First-principles data

GdNiO3 in R-3c was studied in DFT (PBEsol), where its formation energy from the elements equals -2.22 eV per atom.

FeRhCu<sub>2</sub> in I-4m2 was studied in PBEsol+DMFT, where its largest screened d-shell local moment in the paramagnetic phase equals 2.601 μB and its max. d-shell μ<sub>inst</sub> equals 2.801 μB.

A (11-20)-oriented surface of HfPo in P6<sub>3</sub>/mmc (9.3 Å thick layer) was studied in r2SCAN meta-GGA, where its workfunction equals 3.65 eV.

A (100)-oriented surface of PtGeS in Pca2<sub>1</sub> (8.8 Å thick layer) was studied in HSE06 hybrid DFT, where its theoretical band gap E<sub>g</sub> equals 0.47 eV.

ordered Hg<sub>0.25</sub>Zn<sub>0.75</sub>Se in P3m1 was studied in DFT (PBEsol) (remark: doubtful: the gap is so narrow that the bands may be inverted), where its directionally averaged hole effective mass (harmonic mean) equals 0.112 m0.

Zr<sub>2</sub>TiVTe<sub>8</sub> in C2/m was studied in HSE06+D3(BJ), where its largest local spin magnetic moment μ<sub>spin</sub> equals 1.917 μB.

Within DFT-LDA, NaTcCl<sub>6</sub> in R-3m is found to have a theoretical band gap E<sub>g</sub> of 0.00 eV.

A (11-20)-oriented surface of Ba<sub>4</sub>IrCuZn<sub>2</sub> in P-6m2 (6.6 Å thick layer) was studied in r2SCAN meta-GGA, where its workfunction equals 2.48 eV.

Within PBEsol+DMFT, the (010) surface of NaMn3O6 in C2/m (8.4 Å film) is found to have a largest screened d-shell local moment in the paramagnetic phase of 3.875 μB and a max. d-shell μ<sub>inst</sub> of 3.973 μB.

A (101) thin film of Ti<sub>2</sub>Ni (thickness ≈ 14 Å, indexed as {310} in the underlying cubic cell, Sc substituted for the outermost Ti) was studied in DFT-LDA, where its workfunction equals 2.28 eV.

AgBi<sub>2</sub>S<sub>3</sub>F in P2<sub>1</sub>/m was studied in HSE06 hybrid DFT (remark: doubtful: it relaxed to a cell whose proportions differ from the given one's by over 8%), where its formation energy from the elements equals -0.67 eV per atom.

Zr<sub>3</sub>Pt<sub>2</sub>AuAl<sub>3</sub> in P31m was studied in r²SCAN+rVV10, where its density of states within about 0.4 eV of the Fermi energy equals 0.479 states/eV per atom.

Within r2SCAN meta-GGA, Ru<sub>4</sub>Co<sub>3</sub>Au<sub>2</sub> in Fmm2 (remark: not the ground state) is found to have a magnetic moment per atom of 0.80 μ_B/atom.

Pd incorporated on the Au sublattice in La<sub>2</sub>AuIn<sub>8</sub> in P4/mmm (1/4 substitution) was studied in MACE-MPA-0 (machine-learned potential), where its substitution energy equals -0.84 eV.

A neutral Cr vacancy in CrRh<sub>7</sub> in Fm-3m (supercell size: 32 atoms) was studied in r2SCAN meta-GGA, where its density of states within about 0.4 eV of the Fermi energy equals 1.111 states/eV per atom, its DOS spin polarization near E<sub>F</sub> equals 16.09 % and its largest local spin magnetic moment μ<sub>spin</sub> equals 2.889 μB.

A (100)-oriented surface of Mg<sub>2</sub>InBi in Pmmn (8.0 Å thick layer) was studied in vdW-DF3-opt1 (remark: doubtful: the k-mesh, or the interpolation on it, may be too coarse), where its workfunction equals 3.79 eV.

Mg<sub>2</sub>HgZnSe<sub>4</sub> in Cm was studied in HSE06 hybrid DFT, where its lattice parameter along the a axis equals 7.273 Å, its lattice constant b equals 4.199 Å, its cell parameter along the c axis equals 13.97 Å, its mass density equals 4.984 g cm⁻³, its mean nearest-neighbour distance equals 2.550 Å and its mean nearest-neighbour (NN) distance of mercury for a coordination number of 4 equals 2.643 Å.

Within DFT (PBEsol), Nb incorporated on the Ru sublattice in Ru<sub>2</sub>B<sub>3</sub> in P6<sub>3</sub>/mmc (1/16 substitution) is found to have a density of states within about 0.4 eV of the Fermi energy of 0.234 states/eV per atom.

Within r2SCAN meta-GGA, a neutral Rh-on-Co antisite defect in TiRhCoZn in F-43m (32-atom cell, chemical potentials of the pure elements) is found to have a ΔE<sub>f</sub> of -1.17 eV.

ordered BaAs<sub>1.5</sub>P<sub>1.5</sub> in Cm was studied in HSE06 hybrid DFT, where its θ<sub>D</sub> from elastic constants equals 248.2 K.

Within rev-vdW-DF2, Ni substituting for Cu in CuHg2GaTe4 in I-42m (1 in 4) (remark: doubtful: it includes the strain energy of another functional's geometry) is found to have a substitution energy of 0.48 eV.

Within vdW-DF-cx, Ti incorporated on the vanadium sublattice in a sheet of V<sub>2</sub>CdBr<sub>6</sub> (1/10 substitution) is found to have a theoretical HOMO-LUMO energy gap ΔE<sub>HL</sub> of 0.294 eV.

Within r²SCAN+SOC, the (11-20) surface of Ti2PBi in P63/mmc (5.4 Å film) (remark: doubtful: it includes the strain energy of another functional's geometry) is found to have a specific surface energy of 1.39 J m⁻².

A neutral Te interstitial in Hf2SnS5Te in P3m1 (36-atom cell) was studied in mBEEF (remark: doubtful), where its density of states within about 0.4 eV of the Fermi energy equals 0.098 states/eV per atom.

Sc incorporated on the Nb sublattice in Y<sub>2</sub>NbIr<sub>3</sub> in P6<sub>3</sub>/mmc (1/6 substitution) was studied in HSE06 hybrid DFT, where its density of states within about 0.4 eV of the Fermi energy equals 0.487 states/eV per atom.

Within r²SCAN+D3(BJ)-ATM+SOC, a neutral C interstitial in Ta2MoAlN2 in P4/nmm (48-atom cell, from the pure elements) (remark: doubtful: it includes the strain energy of another functional's geometry) is found to have a ΔE<sub>f</sub> of 1.29 eV.

Sc3MgO in Pm-3m was studied in MS0, where its mean atomic volume equals 18.2 Å^3/atom.

A nanosheet of TaSnS<sub>4</sub> in P2<sub>1</sub>/m (2-layer slab) was studied in r²SCAN+D3(BJ), where its theoretical band gap E<sub>g</sub> equals 0.00 eV.

Within r2SCAN meta-GGA, TiBi2FeO6 in R3 is found to have a largest local spin magnetic moment μ<sub>spin</sub> of 3.496 μB.

Within HISS, a neutral Ga vacancy (4-fold site) in La<sub>2</sub>Ag<sub>4</sub>InGa<sub>3</sub> in P-4m2 (supercell size: 30 atoms) is found to have a density of states within about 0.4 eV of the Fermi energy of 0.495 states/eV per atom.

Within r2SCAN meta-GGA, a (11-20)-oriented surface of La<sub>3</sub>GeS<sub>2</sub> in P-3m1 (6.4 Å thick layer) is found to have a workfunction of 2.92 eV.

Within MS1, Ba2DySbO6 in Fm-3m is found to have a largest local spin magnetic moment μ<sub>spin</sub> of 4.743 μB.